Computed values

compound & space group & case & theory & remark & result \\
\hline
ordered GaSbSe$_{1.5}$Te$_{1.5}$ & Cm, No. 8 & - & PBE+D3(BJ) & - & D(E) averaged from about 0.2 eV below to about 0.2 eV above E$_F$ 0.177 states/eV per atom \\
PdNi$_3$Ge$_4$ & Pm, No. 6 & under biaxial strain of -2.4% in the (010) plane & DFT (PBEsol) & - & D(E) averaged from about 0.2 eV below to about 0.2 eV above E$_F$ 0.288 states/eV per atom; E$_{strain}$ 7.731 meV/atom; average in-plane stress (σ$_{xx}$ + σ$_{yy}$)/2 (tensile > 0) -3.497 GPa \\
hexagonal close-packed Ta & - & - & DFT (PBEsol) & - & D(E) averaged from about 0.2 eV below to about 0.2 eV above E$_F$ 1.242 states/eV per atom \\
Co$_3$SeSn$_2$O & R3m, No. 160 & - & DFT (PBEsol) & - & D(E) averaged from about 0.2 eV below to about 0.2 eV above E$_F$ 0.455 states/eV per atom; spin polarization near the Fermi level 64.25 %; maximum site-projected spin moment 0.348 Bohr magnetons \\
CaLa$_2$Hf & P$\bar{3}$m1, No. 164 & - & DFT (PBE) & - & D(E) averaged from about 0.2 eV below to about 0.2 eV above E$_F$ 1.283 states/eV per atom; Fermi-surface average of v$_F$ 2.639 10⁵ m/s \\
ordered Cd$_{0.75}$Zn$_{0.25}$O & P$\bar{6}$m2, No. 187 & - & r2SCAN meta-GGA & doubtful & D(E) averaged from about 0.2 eV below to about 0.2 eV above E$_F$ 0.013 states/eV per atom \\
ordered CrZr$_{0.5}$Ti$_{0.5}$N$_2$ & Pmm2, No. 25 & - & rSCAN & doubtful & D(E) averaged from about 0.2 eV below to about 0.2 eV above E$_F$ 0.254 states/eV per atom; spin polarization near the Fermi level -48.79 %; maximum site-projected spin moment 2.574 Bohr magnetons \\
LuAu$_2$ & I4/mmm, No. 139 & - & TPSS & - & D(E) averaged from about 0.2 eV below to about 0.2 eV above E$_F$ 0.326 states/eV per atom \\